Calculated properties

* cubic CsRbSnBr6 (F-43m, No. 216), Rb(Cs) (q = 0) defect, periodic cell with 36 atoms: HSE06@PBE (remark: doubtful) calculated widest gap near the Fermi level 2.294 eV
* orthorhombic HfTi3O8 (C222, No. 21), Nb(Ti) defect (site 1 of 2), 1 out of 9: r²SCAN calculated widest gap near the Fermi level 2.728 eV, calculated gap between filled and empty levels 0.000 eV